DFT results

DD-PBE0 on HSE06 geometries run on 4H-SiC (space group P63mc), iron atom occupying a silicon lattice site, 4H polytype, charge -1, spin 5/2, on the hexagonal site of Si, about C3v symmetry, nucleus: Si with 4 C at 1.84 to 1.90 Å, 3.08 Å from the atom with the most spin, mean of 6 alike (remark: the isotropic part lacks core polarization) finished: isotropic ²⁹Si hyperfine coupling a = -4.24 MHz, axial ²⁹Si hyperfine coupling b (A∥ = a + 2b) = -0.61 MHz
HSE run on diamond cubic Si (space group Fd-3m), pair made of the manganese interstitial and a substitutional boron impurity, charge +1, spin 5/2, about C3v symmetry, nucleus: Si with 4 Si at 2.35 to 2.36 Å, 4.64 Å from the atom with the most spin, mean of 3 alike (remark: the isotropic part lacks core polarization) finished: isotropic ²⁹Si hyperfine coupling a = -1.64 MHz, axial ²⁹Si hyperfine coupling b (A∥ = a + 2b) = -0.29 MHz
DD-PBE0 on HSE06 geometries run on beta-Si3N4, pair made of a nitrogen vacancy and a phosphorus atom occupying a silicon lattice site, charge -1, spin 1/2, on the N site with 3 Si at a mean 1.74 Å, about C1 symmetry, nucleus: Si with 4 N at 1.71 to 1.74 Å, 3.03 Å from the atom with the most spin (remark: this charge is never the stable one; the isotropic part lacks core polarization) finished: isotropic ²⁹Si hyperfine coupling a = -29.3 MHz, axial ²⁹Si hyperfine coupling b (A∥ = a + 2b) = -1.87 MHz
PBEsol on HSE06 geometries run on alpha-quartz SiO2 (space group P3221), Re on Si's site, charge -1, spin 2, about C2 symmetry, nucleus: Si with 4 O at 1.58 to 1.63 Å, 3.18 Å from the atom with the most spin, mean of 2 alike (remark: the ground state is unsure; the isotropic part lacks core polarization) finished: isotropic ²⁹Si hyperfine coupling a = -8.35 MHz, axial ²⁹Si hyperfine coupling b (A∥ = a + 2b) = -0.73 MHz